Calculated properties

With r²SCAN, we obtain for Zn3V3C (Fd-3m, cubic) a ΔEf of -0.30 eV/atom.
With r²SCAN+U, we obtain for TiMn7Ca3Sr5O24 (Cm, monoclinic) a ΔEf of -2.63 eV/atom.
Calculations on PuSc2I6 (C2/m, monoclinic) with r²SCAN+rVV10 yield a ΔEf of -1.33 eV/atom.
Calculations on La2YScS6 (P21/c) with r²SCAN yield a ΔEf of -2.42 eV/atom.
Calculations on Pb2YLi (P4/mmm, tetragonal) with r²SCAN yield a ΔEf of -0.52 eV/atom.
Calculations on In8AuMg2 (P4/mmm, tetragonal) with r²SCAN yield a ΔEf of -0.09 eV/atom.
With r²SCAN+rVV10, we obtain for Cu2CdI3Br (Cm) a ΔEf of -0.43 eV/atom.
Calculations on PbNi2F6 (P-31m) with r²SCAN+U yield a ΔEf of -2.39 eV/atom.